compound; system; theory; remark; ⁷¹Ga quadrupole coupling constant (C_Q) [MHz]; quadrupolar asymmetry
InGaZnO4 (amorphous, quench rate = 3 K/ps); "Ga atom (with a share of the trapped electrons; neighbours O at 1.86, 1.89 and 2.14 Å; nearest metal Zn at 2.49 Å; 1.63 Å from the defect) at an O vacancy (charge 0; the missing O was bonded to 1 In, 1 Ga and 2 Zn; nearest metals Ga at 1.6 Å, Zn at 1.9 Å, Zn at 2.5 Å, In at 2.5 Å and Ga at 3.5 Å)"; LAK on r2SCAN geometries; "such values missed their lab check; a learned potential made the glass"; 27.4; 0.53